{"compound": "beta-magnesium dihydride", "space_group": "No. 205", "method": "WC", "remark": "doubtful: it includes the strain energy of another functional's geometry", "energy relative to the rutile structure [meV/atom]": 17.69}
{"compound": "α-quartz germanium(IV) oxide", "space_group": "No. 154", "method": "DFT-PBE", "energy relative to the rutile structure [meV/atom]": -2.25}
{"compound": "ruthenia", "space_group": "No. 141", "method": "GFN1-xTB (tight binding)", "energy relative to the rutile structure [meV/atom]": 173.0}
{"compound": "α-PbO2-type zinc(II) fluoride", "method": "revPBE+D3(BJ)", "energy relative to the rutile structure [meV/atom]": 0.360}
{"compound": "titanium(IV) oxide", "space_group": "No. 62", "method": "rSCAN", "energy relative to the rutile structure [meV/atom]": 70.07}